DFT results

At the HSEsol level, BeHg3S2Te2 [R3m] (on the lattice of BeCd3S2Te2) shows a computed band gap of 0.00 eV.